Calculated properties

* TiNbGe2Si2 in C2: SevenNet-l3i5 (machine-learned potential) bulk modulus K 138 GPa
* Pt3PdSi4 in Pm, no. 6, +2.4% biaxial strain in the (100) plane: r²SCAN+rVV10 calculated energy gap 0.00 eV
* B82 Ni2In: MACE-MPA-0 (machine-learned potential) heat of formation -0.03 eV per atom
* Si5C3Ge2 in I-4m2, no. 119, +0.8% biaxial strain in the (001) plane: SCAN DOS near E_F (about ±0.2 eV) 0.187 states/eV per atom
* ThSbTe in P4/nmm, no. 129: PET-OMat-S (machine-learned potential) bulk modulus K 70 GPa
* Cu3Au-type Nb3Si: r2SCAN meta-GGA lowest zone-center optical phonon frequency (negative if imaginary) 210.3 1/cm
* Co3Ni3Cd2N2 in P-4m2, no. 115: PET-OMat-S (machine-learned potential) bulk modulus K 182 GPa
* LiSrGaP2 in I-4m2, no. 119: RPBE volume per atom 20.9 Å^3/atom
* TiPtNi2Si4 in Pm: PET-OMat-S (machine-learned potential) shear modulus (VRH average) 40.17 GPa, Young's modulus (Voigt–Reuss–Hill average) 110.6 GPa, ν_H 0.377, longitudinal wave velocity of the polycrystalline aggregate 5.449 km/s, polycrystalline transverse sound velocity 2.422 km/s, Debye temperature Θ_D from the average sound velocity 335.0 K
* LaMnZn2 in P4/mmm, no. 123: PET-OMat-S (machine-learned potential) lowest zone-center optical phonon frequency (negative if imaginary) 87.62 1/cm
* KSrBr3 in P4/mbm, no. 127: RPBE+D3 electron effective mass m* 0.41 m0
* MgPd2Sn2 in P4/nmm: SevenNet-0 (machine-learned potential) elastic stiffness c11 50.25 GPa, elastic stiffness c12 98.61 GPa, elastic stiffness c13 73.91 GPa, elastic stiffness c33 125.0 GPa, elastic stiffness c44 2.32 GPa
* WMoS2Se2 in Pm, no. 6, +2% biaxial strain in the (001) plane, other dimensions held: GFN1-xTB (tight binding) orientationally averaged effective hole mass (harmonic average) 0.650 m0, elastic strain energy 8.664 meV atom⁻¹, mean in-plane stress (negative in compression) 3.655 GPa
* ordered Sn0.25Si0.75O2 in Cmmm, no. 65: HSE06@PBE calculated energy gap 5.04 eV
* silver diphosphide (AgP2) in P21/c, no. 14, +4.5% shear strain between [001] and [010]: DFT (PBE) calculated energy gap 0.55 eV
* ordered Al0.75In0.25P in P-43m, no. 215, -0.5% biaxial strain in the (001) plane: GFN1-xTB (tight binding) (remark: without LO-TO splitting) ω_max(Γ) 365 1/cm